HfSSe on GaS; r2SCAN+rVV10; interlayer binding energy: 13.3 meV/Å^2; interlayer separation: 3.44 Å; interface dipole potential step: 0.0748 eV
Bi2Te2Se/GaS vdW heterojunction; r2SCAN+rVV10; interlayer binding energy: 13.0 meV/Å^2; interlayer separation: 3.55 Å; interface dipole potential step: 0.0132 eV
InOBr/WSSe vdW heterojunction; r2SCAN+rVV10; interlayer binding energy: 12.8 meV/Å^2; interlayer separation: 3.52 Å; interface dipole potential step: 0.0125 eV
CaI2/PtTeSe vdW heterojunction; r2SCAN+rVV10; interlayer binding energy: 10.3 meV/Å^2; interlayer separation: 3.64 Å; interface dipole potential step: -0.153 eV
MoSeS on Bi2Te3; r2SCAN+rVV10; interlayer binding energy: 15.4 meV/Å^2; interlayer separation: 3.48 Å; interface dipole potential step: 0.0972 eV
SnS2/PtO2 vdW heterojunction; r2SCAN+rVV10; interlayer binding energy: 15.0 meV/Å^2; interlayer separation: 2.98 Å; interface dipole potential step: -0.0858 eV
MgAl2Se4/phosphorene vdW heterojunction; r2SCAN+rVV10; interlayer binding energy: 14.8 meV/Å^2; interlayer separation: 3.62 Å; interface dipole potential step: -0.106 eV
PtSeS/HfS2 vdW heterojunction; r2SCAN+rVV10; interlayer binding energy: 14.3 meV/Å^2; interlayer separation: 3.28 Å; interface dipole potential step: 0.0159 eV
HfSeS/MoSeS vdW heterojunction; r2SCAN+rVV10; interlayer binding energy: 15.4 meV/Å^2; interlayer separation: 3.33 Å; interface dipole potential step: -0.0150 eV
CdI2/SnS2 vdW heterojunction; r2SCAN+rVV10; interlayer binding energy: 10.5 meV/Å^2; interlayer separation: 3.60 Å; interface dipole potential step: -0.0515 eV
WS2 on Mo0.25W0.75Se2; r2SCAN+rVV10; interlayer binding energy: 17.7 meV/Å^2; interlayer separation: 3.49 Å; interface dipole potential step: 0.0244 eV
CaFI on WTeSe; r2SCAN+rVV10; interlayer binding energy: 12.7 meV/Å^2; interlayer separation: 3.69 Å; interface dipole potential step: -0.0906 eV
GaTe/MoSe2 vdW heterojunction; r2SCAN+rVV10; interlayer binding energy: 14.4 meV/Å^2; interlayer separation: 3.68 Å; interface dipole potential step: -0.0729 eV
MgI2/CdPSe3 vdW heterojunction; r2SCAN+rVV10; interlayer binding energy: 10.3 meV/Å^2; interlayer separation: 3.78 Å; interface dipole potential step: -0.0477 eV
PbO on SnSe2; r2SCAN+rVV10 (remark: unreliable, as it has next to no gap); interlayer binding energy: 11.7 meV/Å^2; interlayer separation: 3.61 Å; interface dipole potential step: -0.514 eV
CaI2/MoSi2N4 vdW heterojunction; r2SCAN+rVV10; interlayer binding energy: 12.5 meV/Å^2; interlayer separation: 3.56 Å; interface dipole potential step: 0.0283 eV